First-principles data

Calculations on HBr adsorbed on a free sheet of graphene (coverage 0.77 per nm², intact) with r²SCAN+rVV10 (remark: not checked against measurements) yield an adsorption energy (negative if bound) of -0.17 eV.